Simulation summary

Q: What does ωB97M-V//ωB97X-D3(BJ) give for the gas-phase dissociation Nb(NtBu)Cl⁺ → Nb(NtBu) + Cl⁺ (remark: not checked against measurements)?
A: The dissociation energy at 0 K is 10.96 eV.

Task: estimate the a collision-limit estimate on ωB97M-V//PBE0-D3(BJ) result for the gas-phase reaction Mo(MeCp)(CO)2(NO) → Mo(MeCp)(CO)2 + NO (remark: not checked against measurements; unsure, as CCSD(T) disagrees; a ground state's spin is unsure).
Answer: log10 of an upper bound on the high-pressure rate constant in s⁻¹ (200 °C) -14.4, log10 of an upper bound on the high-pressure rate constant in s⁻¹ (300 °C) -8.5 and log10 of an upper bound on the high-pressure rate constant in s⁻¹ (400 °C) -4.4

Q: What does rev-vdW-DF2 give for Hf(MeCp)2Me(OMe) adsorbed on Ru(0001), with a full layer of H in fcc hollows (0.63 intact molecules per nm²) (remark: not checked against measurements)?
A: The adsorption energy (negative if bound) is -0.71 eV.

Q: What does LAK on r²SCAN geometries give for an O atom (bonded to 3 In and 1 Ga; 2.70 Å from the defect) at an O vacancy holding one H (charge -1; as H on metal; the missing O was bonded to 4 In; nearest metals Ga at 1.6 Å, In at 2.2 Å, In at 2.3 Å, In at 2.6 Å and In at 3.7 Å) in amorphous In-Ga mixed oxide with a molar In-to-Ga ratio of 3:1 (remark: such values missed their lab check; a learned potential made the glass; it may ionize in a larger cell; metals trap two of the electrons, and in HSE06 such forms are almost never as stable as charge +1)?
A: The quadrupole coupling C_Q of ¹⁷O is 3.34 MHz.

Q: What does r2SCAN give for Cr incorporated on the Ni sublattice in cubic AlNi (Pm-3m, #221) (remark: not checked against measurements)?
A: The formation energy relative to that of Cr's most stable site (extreme Ni-rich limit, where a native defect costs no energy) is 1.23 eV, the formation energy relative to that of Cr's most stable site (extreme Al-rich limit, where a native defect costs no energy) is 0.00 eV and the formation energy relative to that of Cr's most stable site (chemical potentials midway between their two extremes) is 0.21 eV.

Q: What does harmonic transition-state theory on optB88-vdW//rev-vdW-DF2 give for the reaction C2* → 2 C* on Si-terminated ZrSi2(021) (axes c < a < b) (remark: the same calculation in rev-vdW-DF2 missed its lab check on barriers; a much lower path may exist)?
A: The log10 of the forward rate constant in s⁻¹ (200 °C) is -9.7, the log10 of the forward rate constant in s⁻¹ (300 °C) is -5.7, the log10 of the forward rate constant in s⁻¹ (400 °C) is -3.0 and the log10 of the backward rate constant in s⁻¹ (300 °C, per site at unit coverages) is -10.8.

Q: What does r²SCAN+rVV10 give for polar orthorhombic HfO2 (space group Pca2₁) ((011) film, biaxial strain ε = +3%, uniform switching, tetragonal pathway) (remark: the tetragonal structure is distorted)?
A: The volume per cation site (at the transition state) is 34.46 Å³ and the calculated band gap (at the transition state) is 5.15 eV.

Task: estimate the HSE06 result for polar orthorhombic (Pca21) Hf0.5Zr0.5O2 with Mg on 3.12% of the cation sites and compensating vacancies on 1.56% of the O sites (stress-free, one quasi-random Zr16Hf15MgO63 cell) (remark: not checked against measurements).
Answer: lattice constant a 5.248 Å, lattice constant b 5.045 Å and lattice constant c 5.082 Å

Task: estimate the a collision-limit estimate on PBE0-D3(BJ) with Lindemann falloff result for the gas-phase reaction CH3C(O)NCH2 → CH2NCO + CH3 (remark: not checked against measurements).
Answer: log10 of an upper bound on the rate constant in s⁻¹ (300 °C, in 100 Pa of N2) -6.4

Task: estimate the ωB97M-V//ωB97X-D3(BJ) result for the gas-phase ion-pair formation e⁻ + Nb(NtBu)Br → NbBr⁻ + NtBu⁺ (rearranged) + e⁻ (remark: not checked against measurements; a ground state's spin is unsure).
Answer: thermochemical threshold energy at 0 K 10.19 eV

Task: estimate the ωB97X-D3(BJ) result for gaseous Se(NH2)(NEtMe) (name: amido(ethylmethylamido)selenium).
Answer: shortest Se-N distance (center to ligand) 1.821 Å, longest Se-N distance (center to ligand) 1.843 Å and N-Se-N angle 101 degrees

Q: What does RPBE//rev-vdW-DF2 give for CNC(CH3)(O)NC adsorbed on Rh(111) (remark: the same calculation in rev-vdW-DF2 missed its lab check)?
A: The formation energy (against CH4(g), NH3(g), H2O(g) and H2(g)) is 8.43 eV.

Q: What does HSE06 on r²SCAN+rVV10 geometries give for Ce-doped m-Hf0.5Zr0.5O2 (P21/c), 6.25 cat% Ce (film constrained in plane to the (111) net of the polar phase, biaxially strained by +1%, own lowest-energy orientation, alloy modeled by one Hf15Zr15Ce2O64 SQS) (remark: not checked against measurements)?
A: The highest filled level relative to the polar Pca21 film's (aligned at the anions) is -0.17 eV and the lowest empty level relative to the polar Pca21 film's (aligned at the anions) is 0.16 eV.

Task: estimate the PBEsol result for polar o-ZrO2 with 6.25% of the cations replaced by Ce (ε = -1% (biaxial), (111) film, Zr30Ce2O64 SQS supercell, uniform P reversal, oxygen moving across the cation planes via a Pbcm structure) (remark: not checked against measurements).
Answer: switching barrier 130.7 meV per formula unit, energy of the reversed state relative to the start, with the dopants left in place 2.5 meV per formula unit and spontaneous polarization (half the charge switched along c) 67.2 μC/cm²

Q: What does RPBE on rescaled rev-vdW-DF2 geometries give for a single N-for-Al substitution 2.2 Å under the mixed Al–Rh termination of RhAl(110) (N does not stay on-site when relaxed) (remark: the same calculation in rev-vdW-DF2 missed its lab check on pure metals)?
A: The substitution energy (N taken from gaseous NH3 minus 3/2 H2, Al returned to solid Al) is 5.40 eV and the segregation energy (from the like site 4.3 Å deep, negative if this site is favored) is -0.63 eV.

Task: estimate the B2GP-PLYP-D3(BJ)//ωB97X-D3(BJ) result for the electron-induced heterolytic cleavage NCO → CN⁻ + O⁺ in the gas phase (parent molecule: the neutral radical of the isocyanato ligand) (remark: not checked against measurements).
Answer: thermochemical threshold energy at 0 K 15.55 eV

Task: estimate the optB88-vdW//rev-vdW-DF2 result for the reaction MoOCl4(g) + 2 Si2Cl6(g) + 5 H2(g) → MoSi2(s) + SiCl4(g) + SiCl3OH(g) + 9 HCl(g) (remark: this method missed its lab check, putting depositions too far uphill).
Answer: electronic reaction energy 2.95 eV, reaction free energy with each gas at 1 bar (200 °C) 0.87 eV, reaction free energy with each gas at 1 bar (300 °C) 0.42 eV and reaction free energy with each gas at 1 bar (400 °C) -0.01 eV

Q: What does LC-ωPBE-D3(BJ)/SMD//B3LYP-D4 with no outer waters give for the aqueous equilibrium [WO2(OH)2(H2O)2] + C2H5NO2 ⇌ [WO2(C2H4NO2)(OH)(H2O)] + 2 H2O (ligand, in any protonation state: acetohydroxamate) (remark: not checked against measurements, and ωB97M-V/SMD's mean absolute error on binding constants is 8.1 log units)?
A: The log10 of the equilibrium constant at 25 °C is 8.3.

Q: What does r2SCAN give for cubic AlRu (Pm-3m, #221) ([100] tensile deformation with full transverse and shear relaxation)?
A: The transverse strain (along [010], at 1% tensile strain) is -0.3 %, the transverse strain (along [010], at 2.5% tensile strain) is -0.8 %, the transverse strain (along [010], at 5% tensile strain) is -1.5 %, the transverse strain (along [010], at 7.5% tensile strain) is -2.1 %, the transverse strain (along [010], at 10% tensile strain) is -2.8 % and the transverse strain (along [010], at 12.5% tensile strain) is -3.4 %.

Q: What does r²SCAN + T-matrix and Boltzmann transport give for Sb incorporated on the Al sublattice in wurtzite AlN (P63mc, #186) (defect charge -2, conc. 1E20 cm-3, w/o free-carrier scattering, directional avg.) (remark: this method missed its lab check on dopants that give free carriers; the defect's scattering is probably a little low)?
A: The lattice thermal conductivity at 300 K (free paths limited by boundaries to 20 nm) is 23.6 W/(m K), the lattice thermal conductivity at 300 K (free paths limited by boundaries to 100 nm) is 40.5 W/(m K) and the lattice thermal conductivity at 300 K (free paths limited by boundaries to 1000 nm) is 54.3 W/(m K).

Q: What does r²SCAN + Boltzmann transport with a constant mean free path give for Cr3Si-type Mo3Sn (structure optimized with r2SCAN) (remark: this method missed its lab check; the mean Hall coefficient's sign depends on the scattering that is assumed; the bands' parts of the mean Hall coefficient nearly cancel, so unequal scattering could change even its sign)?
A: The ordinary weak-field Hall coefficient at 295 K (negative if electron-like) is -0.192 ×10⁻¹⁰ m³/C.

Q: What does r²SCAN with HSE06 band edges give for Re incorporated on the Ga sublattice in alpha-GaN (chemical potentials referenced to the elemental phases) (remark: not checked against measurements)?
A: The formation energy with Fermi level in mid gap is 3.36 eV and the most stable charge with Fermi level in mid gap is 2 e.

Q: What does transition-state theory on rev-vdW-DF2//r²SCAN+rVV10 (no better than guessing on published processes) give for the initial uptake of (cyclopentadienyl)tris(dimethylamido)hafnium after the inhibitor benzaldehyde (100 Pa; a layer with a one-molecule gap in each cell wherever it stays) on clean Ru(0001) vs. amorphous HfO2 with 6.7 OH/nm² (p_precursor = 10 Pa) (remark: this method missed its lab check on sticking probabilities; first steps on ideal surfaces, not a film's selectivity; one patch of a glass that a learned potential made; this approach missed its lab check on selectivity; uptake on Ru(0001) may be too high)?
A: The log10 of the uptake rate on Ru(0001) over that on HfO2 (150 °C) is -6.3, the log10 of the uptake rate on Ru(0001) over that on HfO2 (250 °C) is -7.2 and the log10 of the uptake rate on Ru(0001) over that on HfO2 (350 °C) is -7.4.

Q: What does r2SCAN give for an O atom (bonded to 1 Ga and 2 Zn; 3.43 Å from the defect) at interstitial H (charge -1; as H on metal; nearest metals Ga at 1.6 Å, Ga at 2.2 Å, Ga at 3.0 Å, Zn at 3.1 Å and Zn at 3.3 Å) in amorphous Ga-Zn mixed oxide with a molar Ga-to-Zn ratio of 1:1 (remark: not checked against measurements; a learned potential made the glass; usually not the lowest form at this charge; without the cell's charged background, about 0.2 eV higher per unit of positive charge; with the core hole its sign may differ)?
A: The initial-state O 1s binding-energy shift (relative to its element's mean in the defect-free film) is -0.23 eV and the initial-state O 1s binding-energy shift (relative to the same atom without the defect) is 0.05 eV.

Q: What does transition-state theory on r²SCAN+rVV10 give for the reaction O-H* + MoO2Cl2 → O-MoO2Cl* + HCl at a full inhibitor layer of CF3C2H4SH (bound by CF3C2H4SH + OH* → C3H4SF3* + H2O; 2.7 per nm²), less one molecule per cell, on amorphous Al2O3 with 7.2 OH per nm² (1.11 nm² cell, gas at 10 Pa) (remark: not checked against measurements; from a constrained structure, not a true saddle; one patch of a glass that a learned potential made; the slab has a lower form; with estimated vibrations)?
A: The log10 of the prefactor of the reaction from the adsorbed state in s⁻¹ (400 °C) is 13.2 and the log10 of the rate constant of the reaction from the adsorbed state in s⁻¹ (400 °C) is 4.2.

Task: estimate the a collision-limit estimate on ωB97M(2)//PBE0-D3(BJ) result for the gas-phase reaction Pt(C5Me5)2 → Pt(C5Me5) + C5Me5 (remark: not checked against measurements; far from the other functionals).
Answer: log10 of an upper bound on the high-pressure rate constant in s⁻¹ (200 °C) -19.3, log10 of an upper bound on the high-pressure rate constant in s⁻¹ (300 °C) -12.1 and log10 of an upper bound on the high-pressure rate constant in s⁻¹ (400 °C) -7.1

Task: estimate the r²SCAN on r²SCAN+rVV10 geometries result for the adsorbed product of the step Hf(NEtMe)4 → Hf(NEtMe)3* + NEtMe* on bare Ge(100), with buckled dimers (p(2×2)) (coverage 0.78 per nm²) (remark: the product may have lower forms).
Answer: shift of the vacuum level by the adsorbate (relative to the adsorbate-free surface) -1.43 eV

Q: What does PBEsol + transition-state theory with r²SCAN vibrations give for V_Zr–V_Al complex in hexagonal Al3Zr4 (P6/mmm, #191) (remark: the same calculation in r2SCAN missed its lab check on diffusion in compounds; a lower path may exist)?
A: The log10 of the defect's own diffusion coefficient in cm²/s at 300 °C (along c) is -20.1.

Task: estimate the LAK on r²SCAN geometries result for an In atom (neighbours O at 2.14, 2.18, 2.27, 2.28, 2.31 and 2.33 Å; nearest metal In at 3.15 Å; 4.12 Å from the defect) at an O vacancy (charge +1; the missing O was bonded to 4 In; nearest metals In at 2.0 Å, In at 2.0 Å, In at 2.3 Å, In at 3.6 Å and In at 3.7 Å) in amorphous phase of In-Ga-Zn-O with 5:1:3 cation stoichiometry (remark: a learned potential made the glass; it may ionize in a larger cell; this form is never the stable one in HSE06).
Answer: net s spin on the atom (in its PAW sphere) 0.003 electrons, net p spin on the atom (in its PAW sphere) 0.000 electrons and net d spin on the atom (in its PAW sphere) 0.001 electrons

Q: What does HSE06 on r²SCAN+rVV10 geometries give for wurtzite Ga0.75Sc0.25N alloyed with B at 2.08% of the cation sites (no applied stress, one quasirandom Ga35Sc12BN48 supercell, lowest-energy route found for polarity inversion of 48 f.u., path unconstrained)?
A: The calculated band gap (at the transition state) is 3.32 eV.

Q: What does transition-state theory on r²SCAN-D4//PBE0-D3(BJ) give for the gas-phase reaction SeH(NH2) → Se + NH3 (remark: not checked against measurements; the products need a change of spin)?
A: The log10 of the high-pressure rate constant in s⁻¹ (200 °C) is -3.2, the log10 of the high-pressure rate constant in s⁻¹ (300 °C) is -0.3 and the log10 of the high-pressure rate constant in s⁻¹ (400 °C) is 1.7.

Task: estimate the r2SCAN result for cubic zinc-blende GaN with 16.7% of the cations substituted by Zn and 8.33% by Ta (relaxed lattice parameters and positions (zero stress), one Ga36Zn8Ta4N48 SQS, no configurational averaging) (remark: not checked against measurements).
Answer: energy relative to the wurtzite phase 61.6 meV per formula unit